Task: estimate the r2SCAN-D4//ωB97X-D3(BJ) result for the gas-phase protolysis Pt(CH3)2(cod) + PH3 → Pt(CH3)(PH2)(cod) + CH4 (cod: 1,5-cyclooctadiene) (remark: the same calculation in ωB97M-V missed its lab check on activation energies).
Answer: transition-state enthalpy at 298 K (relative to the separated reactants, singlet path, step 2 of 2) 93.1 kJ/mol

Q: What does PBE0-D3(BJ)//ωB97X-D3(BJ) give for the formation of RhH(GeH3)Cl(CO)2 from RhCl(CO)2 and GeH4 by gas-phase oxidative addition (remark: the same calculation in ωB97M-V missed its lab check on activation energies)?
A: The transition-state enthalpy at 298 K (relative to the separated reactants, singlet path, step 2 of 2) is -72.1 kJ/mol.

Task: estimate the r2SCAN-D4//ωB97X-D3(BJ) result for the gas-phase ligand exchange Ni(Me-amd)2 + SiH2Cl2 → Ni(Me-amd)Cl + SiH2ClN(C(CH3)(NCH3))(CH3) (Me-amd: N,N'-dimethylacetamidinate) (remark: not checked against measurements; the saddle lies below the separated products; spin-contaminated; part of the path wasn't followed, so the barrier may be higher).
Answer: transition-state enthalpy at 298 K (relative to the separated reactants, singlet path) -13.2 kJ/mol

Q: What does r2SCAN-D4//ωB97X-D3(BJ) give for the gas-phase ligand transfer PtH(CH3)(1,5-cod) + AlH3 → PtH2(1,5-cod) + AlH2(CH3) (cod: 1,5-cyclooctadiene) (remark: not checked against measurements; one step's saddle wasn't found in DFT)?
A: The transition-state enthalpy at 298 K (relative to the separated reactants, singlet path, step 1 of 2) is -67.9 kJ/mol.

Q: What does PW6B95-D3(BJ)//ωB97X-D3(BJ) give for the gas-phase protolysis Rh(CH2CHCH2)(CO)2 + PH3 → Rh(PH2)(CO)2 + CH3CHCH2 (remark: the same calculation in ωB97M-V missed its lab check on activation energies)?
A: The transition-state enthalpy at 298 K (relative to the separated reactants, singlet path, step 2 of 2) is 91.1 kJ/mol.

Task: estimate the PW6B95-D3(BJ)//ωB97X-D3(BJ) result for the gas-phase ligand exchange Rh(acac)(cod) + AlI3 → Rh(cod)I + Al(acac)I2 (acac: acetylacetonate, cod: 1,5-cyclooctadiene) (remark: not checked against measurements; a far lower saddle may exist).
Answer: transition-state enthalpy at 298 K (relative to the separated reactants, singlet path, step 1 of 2) -49.0 kJ/mol

Q: What does PW6B95-D3(BJ)//ωB97X-D3(BJ) give for the gas-phase reaction Ru(C2H5)Cp(CO)2 + Si(OH)(OSiH3)3 → Ru(OSi(OSiH3)3)Cp(CO)2 + C2H6 (second reactant: a molecular model of a lone silanol; surface modeled: silica) (remark: not checked against measurements; a lower saddle may exist)?
A: The transition-state enthalpy at 298 K (relative to the separated reactants, singlet path, step 2 of 2) is 113.8 kJ/mol.

Q: What does PBE0-D3(BJ)//ωB97X-D3(BJ) give for the formation of IrH(SiHCl2)Cl3 from IrCl3 and SiH2Cl2 by gas-phase oxidative addition (remark: the same calculation in ωB97M-V missed its lab check on activation energies; strong spin-orbit coupling is left out)?
A: The transition-state enthalpy at 298 K (relative to the separated reactants, triplet path, step 2 of 2) is -77.5 kJ/mol.

Q: What does PW6B95-D3(BJ)//ωB97X-D3(BJ) give for the gas-phase insertion MoHCp(CO)3 + SiH2 → Mo(SiH3)Cp(CO)3 (remark: the same calculation in ωB97M-V missed its lab check on activation energies; a lower saddle may exist; one step's saddle wasn't found in DFT)?
A: The transition-state enthalpy at 298 K (relative to the separated reactants, singlet path, step 2 of 2) is -88.8 kJ/mol.

Task: estimate the ωB97M-V//ωB97X-D3(BJ) result for the gas-phase ligand exchange PtH2(MeCp)(CH3) + AlH3 → PtH3(MeCp) + AlH2(CH3) (remark: not checked against measurements; part of the path wasn't followed, so the barrier may be higher).
Answer: transition-state enthalpy at 298 K (relative to the separated reactants, singlet path, step 2 of 2) -17.9 kJ/mol

Task: estimate the PBE0-D3(BJ)//ωB97X-D3(BJ) result for the gas-phase protolysis PtF6 + CH3CH2OH → Pt(CH3CH2O)F5 + HF (remark: the same calculation in ωB97M-V missed its lab check on activation energies; strong spin-orbit coupling is left out).
Answer: transition-state enthalpy at 298 K (relative to the separated reactants, triplet path, step 1 of 2) -44.4 kJ/mol

Q: What does r2SCAN-D4//ωB97X-D3(BJ) give for the ligand-exchange pathway from NbI5 + BCl3 to NbClI4 + BCl2I in the gas phase (remark: not checked against measurements)?
A: The transition-state enthalpy at 298 K (relative to the separated reactants, singlet path, step 2 of 2) is 29.1 kJ/mol.

Q: What does CCSD(T)//ωB97X-D3(BJ) give for the gas-phase protolysis Ta(OH)3I2 + H2O → Ta(OH)4I + HI (remark: the same calculation in ωB97M-V missed its lab check on activation energies; its basis overbinds saddles with such heavy atoms, so the barrier is probably too low)?
A: The transition-state enthalpy at 298 K (relative to the separated reactants, singlet path, step 2 of 2) is -16.7 kJ/mol.